DFT results

crystal & space group & case & method & result \\
\hline
magnesite (magnesium carbonate) & - & uniaxial [11$\bar{2}$0] strain of +1.2% & PBE & energy relative to the unstrained cell 0.749 meV/atom; uniaxial stress, positive in tension 2.363 GPa \\
Nb$_2$TiHfN$_4$ & No. 10 & uniaxial [001] strain of +0.5% & PET-OMat-S (machine-learned potential) & energy relative to the unstrained cell 0.195 meV/atom; uniaxial stress, positive in tension 1.166 GPa \\
nickeline (nickel monoarsenide) & - & -0.8% equibiaxial strain in (0001) & SevenNet-0 (machine-learned potential) & energy relative to the unstrained cell 1.118 meV/atom; mean in-plane stress, positive in tension -1.548 GPa \\
cesium hexaiodostannate(IV) double perovskite & - & uniaxial [001] strain of +1% & PBEsol & energy relative to the unstrained cell 0.022 meV/atom; uniaxial stress, positive in tension 0.051 GPa \\
Al$_2$Ga$_4$PAs$_5$ & No. 8 & (100) plane strained biaxially by +3%, remaining dimensions unchanged & PET-OMat-S (machine-learned potential) & energy relative to the unstrained cell 19.53 meV/atom; mean in-plane stress, positive in tension 4.205 GPa \\
C14 Laves phase Fe$_2$Ti & - & +2% equibiaxial strain in (11$\bar{2}$0) & EAM (force field) & energy relative to the unstrained cell 10.33 meV/atom; mean in-plane stress, positive in tension 6.124 GPa \\
In$_3$NPAs & No. 8 & uniaxial [001] strain of +0.8% & PBE & energy relative to the unstrained cell 0.228 meV/atom; uniaxial stress, positive in tension 0.419 GPa \\
TiZrSrBaO$_6$ & No. 25 & +4.5% equibiaxial strain in (001) & PBEsol & energy relative to the unstrained cell 48.36 meV/atom; mean in-plane stress, positive in tension 11.79 GPa \\
SiSn & P3m1 & -1.5% biaxial strain in the (0001) plane & PBE & energy relative to the unstrained cell 5.504 meV/atom; mean in-plane stress, positive in tension -2.158 GPa \\
ordered GaSe$_{0.5}$S$_{0.5}$ & No. 186 & -0.5% equibiaxial strain in (0001) & PET-MAD-S 1.6+D3(BJ) (machine-learned potential) & energy relative to the unstrained cell 0.491 meV/atom; mean in-plane stress, positive in tension -0.694 GPa \\
GeSn2N4 & P21/m & +1.5% uniaxial strain along [001] & PBEsol & energy relative to the unstrained cell 1.194 meV/atom; uniaxial stress, positive in tension 1.753 GPa \\
AgKBr$_2$ & No. 164 & (0001) plane strained biaxially by +1.5%, remaining dimensions unchanged & PBEsol & energy relative to the unstrained cell 2.249 meV/atom; mean in-plane stress, positive in tension 0.883 GPa \\
ordered ZnS$_{0.5}$Te$_{0.5}$ & No. 156 & -1.5% equibiaxial strain in (11$\bar{2}$0) & PET-OMat-S (machine-learned potential) & energy relative to the unstrained cell 3.164 meV/atom; mean in-plane stress, positive in tension -1.369 GPa \\
Ga$_3$PAs$_2$ & No. 156 & [0001], [1$\bar{1}$00] shear strain component = +1.5% & GFN1-xTB (tight binding) & energy relative to the unstrained cell 0.457 meV/atom; shear stress 0.419 GPa \\
titania (TiO$_2$) & No. 181 & -3% equibiaxial strain in (0001) & Buckingham (force field) & energy relative to the unstrained cell 4.436 meV/atom; mean in-plane stress, positive in tension -1.100 GPa \\
α-copper indium selenide & - & [110] axis strained by +2.25%, remaining dimensions unchanged & MACE-MPA-0 (machine-learned potential) & energy relative to the unstrained cell 3.210 meV/atom; uniaxial stress, positive in tension 1.766 GPa \\
Zn$_3$Cd$_2$Se$_4$Te & No. 44 & (001) plane strained biaxially by +3%, remaining dimensions unchanged & revPBE & energy relative to the unstrained cell 14.14 meV/atom; mean in-plane stress, positive in tension 2.406 GPa \\
In2GeSiO7 & Cm & +2% uniaxial strain along [010], other dimensions held & SevenNet-l3i5 (machine-learned potential) & energy relative to the unstrained cell 2.947 meV/atom; uniaxial stress, positive in tension 3.622 GPa \\
ordered Mg$_{0.2}$Zn$_{0.8}$O & No. 12 & (001) plane strained biaxially by -1.5%, remaining dimensions unchanged & rigid-ion Morse (force field) & energy relative to the unstrained cell 6.073 meV/atom; mean in-plane stress, positive in tension -7.407 GPa \\
cubic barium tin oxide & No. 221 & [001] axis strained by -1.5%, remaining dimensions unchanged & PBE+SOC & energy relative to the unstrained cell 2.971 meV/atom; uniaxial stress, positive in tension -4.139 GPa \\
MoTa & No. 221 & +1% equibiaxial strain in (111) & EAM (force field) & energy relative to the unstrained cell 3.836 meV/atom; mean in-plane stress, positive in tension 3.664 GPa \\
Ir7Pt & Cmmm & +2.4% biaxial strain in the (010) plane, other dimensions held & PET-OMAD-S (machine-learned potential) & energy relative to the unstrained cell 36.46 meV/atom; mean in-plane stress, positive in tension 16.60 GPa \\
PdIr & R-3m & -1.2% biaxial strain in the (0001) plane & PET-OMat-S (machine-learned potential) & energy relative to the unstrained cell 6.514 meV/atom; mean in-plane stress, positive in tension -6.013 GPa \\
AlIn$_2$As$_3$ & No. 6 & uniaxial [100] strain of -1.2% & PBEsol & energy relative to the unstrained cell 0.964 meV/atom; uniaxial stress, positive in tension -0.962 GPa \\